{"compound": "trigonal GaIn3Se4", "space_group": "P3m1", "system": "uniaxially strained by +2% along [11-20]", "method": "HSE06@PBE", "theoretical smallest direct gap [eV]": 0.832}
{"compound": "triclinic In12P6As3BiSb2", "space_group": "P1", "method": "PET-OMat-S+D3(BJ) (machine-learned potential)", "formation energy [eV/atom]": -0.09}
{"compound": "antifluorite Mg2Ge", "space_group": "Fm-3m", "method": "revPBE+D3(BJ)", "remark": "doubtful: the gap is so narrow that the bands may be crossed or inverted", "theoretical smallest direct gap [eV]": 1.399, "observed": "smallest direct gap = 1.64 eV (antifluorite, E0 transition at k = 0, tentative assignment, electroreflectance)"}
{"compound": "rhombohedral AuSbTeSe", "space_group": "R3m", "method": "PET-OMAD-S (machine-learned potential)", "bulk modulus [GPa]": 77}
{"compound": "Zr2S3Se", "space_group": "P3m1", "method": "LDA", "hole mass (harmonic mean over directions) [m_e]": 0.288}
{"compound": "tetragonal TaP", "space_group": "I4_1md", "method": "GGA-PBEsol", "formation energy [eV/atom]": -1.02}
{"compound": "rhombohedral InScN2", "space_group": "R-3m", "method": "PW91", "remark": "doubtful", "hole mass (harmonic mean over directions) [m_e]": 0.427}
{"compound": "L12 Fe3Pt", "space_group": "Pm-3m", "system": "-2.4% biaxial strain in the (001) plane", "method": "r²SCAN", "net magnetic moment [μB/atom]": 2.28, "observed": "unstrained Fe3Pt (Cu3Au (L1_2) type, ordered, Pm-3m): saturation moment per atom = 2.2 μB (extrapolated to 0 K, magnetization)"}
{"compound": "CuNiSeTe", "space_group": "Pmm2", "method": "LDA (VWN)", "density of states within about 0.4 eV of the Fermi level [states/eV per atom]": 0.859}
{"compound": "tetragonal In6La", "space_group": "P4/nbm", "system": "uniaxially strained by +3% along [100]", "method": "GGA-PBEsol", "theoretical band gap [eV]": 0.00}
{"compound": "rhombohedral NiCo2Fe2", "space_group": "R3m", "method": "MACE-MPA-0 (machine-learned potential)", "remark": "without LO-TO splitting", "highest zone-center phonon frequency [cm-1]": 243}
{"compound": "RuS2", "space_group": "P42/mnm", "method": "GGA-PBEsol", "density of states within about 0.2 eV of the Fermi level [states/eV per atom]": 0.364, "Drude plasma energy (mean over directions) [eV]": 2.823, "Drude plasma energy (in the basal plane) [eV]": 2.999, "Drude plasma energy (along c) [eV]": 2.433, "resistivity times mean free path, ρλ (mean over directions) [10⁻¹⁶ Ω m²]": 24.54, "resistivity times mean free path, ρλ (in the basal plane) [10⁻¹⁶ Ω m²]": 22.38}